With DFT-HSE06, we obtain for the random-alloy phase of CaCu₃Mn₃TiO₁₂ (Im3̄) a calculated band gap Eg of 1.4 eV.
Calculations on a random alloy of MoS1.771Se0.229 (R3m) with DFT-HSE06 yield a calculated band gap Eg of 1.4 eV.
Calculations on the random-alloy phase of Al₀.₈₇₅Mo₀.₁₂₅P (F4̄3m) with DFT-HSE06 yield a calculated band gap Eg of 0.6 eV.
With DFT-HSE06, we obtain for a random alloy of LaGdO3 (P-3m1) a calculated band gap Eg of 5.4 eV.
With DFT-HSE06, we obtain for the random-alloy phase of (Bi₀.₂₅Sb₀.₇₅)₂S₃ (Pnma) a calculated band gap Eg of 1.9 eV.
With DFT-r2SCAN, we obtain for HfZr2N (Cmc21) a calculated band gap Eg of 0.0 eV.
With DFT-HSE06, we obtain for the random-alloy phase of Lu₂Ti₀.₂Sn₁.₈O₇ (Fd3̄m) a calculated band gap Eg of 4.6 eV.
Calculations on the random-alloy phase of B₀.₉₂₃Ga₀.₀₇₇N (F4̄3m) with DFT-HSE06 yield a calculated band gap Eg of 5.6 eV.
With DFT-HSE06, we obtain for a random alloy of Ba1.286Sr0.714In2O5 (Ima2) a calculated band gap Eg of 2.3 eV.
With DFT-HSE06, we obtain for the random-alloy phase of Mg₂Ge₀.₈₈₆Si₀.₁₁₄ (Fm3̄m) a calculated band gap Eg of 0.5 eV.
With r2SCAN+rVV10, we obtain for LiTlCl4 (C2/m) a calculated band gap Eg of 2.4 eV.
Calculations on the random-alloy phase of MgZnTe (Mg fraction 0.114) (P6₃mc) with DFT-HSE06 yield a calculated band gap Eg of 2.4 eV.
With DFT-HSE06, we obtain for the random-alloy phase of (Bi₀.₇₅Cr₀.₂₅)₂S₃ (P1) (remark: The cell didn't keep the structure that is given, since its atoms moved up to 1.3 Å from their sites, so its values are those of a distorted form) a calculated band gap Eg of 1.2 eV.
Calculations on a random alloy of Ca0.625Sr0.375SiO3 (P-1) with DFT-HSE06 yield a calculated band gap Eg of 6.4 eV.
Calculations on the random-alloy phase of GaPAs (As fraction 0.636) (F4̄3m) with DFT-HSE06 yield a calculated band gap Eg of 1.8 eV.
Calculations on the random-alloy phase of MgZnTe (Mg fraction 0.244) (F4̄3m) with DFT-HSE06 yield a calculated band gap Eg of 2.5 eV.